Simulation summary

* hydroxylated (001) face of monoclinic-phase HfO$_2$ bearing 7.6 bridging OH groups per square nanometer, Cl atom (bonded to Hf, and to Hf of the surface; accepting an H bond from O) of intact adsorbed HfCl4, adsorbate coverage of 0.95 per nm²: HSE06 ΔSCF on r²SCAN+rVV10 geometries (remark: its lab check passed, but had no case like this; partly dissociated, with a bond stretched by over 18%) Cl 2p3/2 core-level binding energy (CLBE, from the surface's pre-adsorption vacuum level, aligned to one measured peak) 203.91 eV